First-principles data

In the lab, undoped AlAs (F-43m) shows a band gap of 2.23 eV.
Q: What does HSE06 give for Ga_Al in B3 AlAs (1 in 27)?
A: The calculated largest energy gap near the Fermi level is 2.405 eV and the calculated occupied-unoccupied gap is 2.405 eV.